Calculated properties

| formula | symmetry | functional | average Bader volume per Ce atom [Å3] | average Bader volume per Th atom [Å3] | average Bader volume per Si atom [Å3] |
|---|---|---|---|---|---|
| Ce₂ThSi₆ | No. 191 | r2SCAN | 20.6 | 22.7 | 19.6 |